According to r2SCAN, from the optical spectrum, Mg3InO4 in Pm-3m has a plasma frequency ω_p of the free electrons of 3.69 eV.
According to Boltzmann equation in r2SCAN, Ba4Si4C3 in P21 (temperature: 300) has a mean fractional phonon linewidth ⟨Γ/ω⟩ at room temperature from r²SCAN of 8.9 %.
At the r2SCAN level, a (211)-oriented Na2Sn2S3 surface in I213 shows a surface energy per unit area of 0.3 J m⁻².
At the G0W0 from r2SCAN, with r2SCAN's spin-orbit correction level, Pd2P3S in C2/c (wavelength: 630, thickness: 500, diameter: 5, bias: 0, gap: G0W0, bands: semilocal) shows a computed photodiode E_g of 1.29 eV.
According to r2SCAN, Pd4Be7Si in P-3m1 has a cell volume per atom of 10 Å³/atom.
At the G0W0 from HSE06 with spin-orbit coupling level, BaPb2 in P-3m1 (start: HSE06) shows an energy margin of the topological classification (G0W0) of 0.13 eV and a signed inversion gap at the G0W0 level (negative when bands are inverted) of -2.85 eV.
At the r2SCAN level, KNa3Ta4Si8O28 in P1 shows a density ρ of 4.44 g/cm³, an energy relative to competing phases of 20 meV per atom and a cohesive energy of the solid of 6.44 eV atom⁻¹.
At the r2SCAN level, Ag2AuSn5P6 in I-42m shows a K_0 of 62 GPa.
At the r2SCAN+rVV10 level, TlSb2O6 in P-31m shows a plasma energy along the a direction of 2.41 eV, a plasma frequency along the b axis of 2.41 eV, an ω_p,c of 2.93 eV and a ħω_p (largest principal component) of 2.93 eV.
According to r2SCAN+U, Nb2V4O9 in P3c1 has a net spin moment of 0.0 μ_B/atom.
According to Meep, on r2SCAN with the gap of HSE06, olivine-type Mn2SiS4 in Pnma has an ER of the wire-grid polarizer (WGP) at 193 nm of 37.0 dB and a wire-grid transmittance T at λ = 193 nm of 21 %.
According to HSE06, CdZn3Se4 in P-43m has a net spin moment of 0.0 μ_B/atom.
According to r2SCAN, the (112) surface of Zn2Te3O8 in C2/c has a surface energy per unit area of 0.4 J m⁻².
According to r2SCAN's bands fitted to HSE06's (with spin-orbit coupling), marcasite-type RuTe2 in Pnnm has a HSE06+SOC band gap of the bands used (negative for band overlap) of 0.97 eV.
At the an optimally tuned hybrid (PBE-based) level, Sr2Br3F13 in P-1 shows a tuned short-range Fock exchange fraction α of 60.2 % and a quadratic spread of the Wannier function used to tune the functional of 2.53 Å².
At the HSE06 level, SiS2 in P42/nmc shows a computed E_g of 3.0 eV.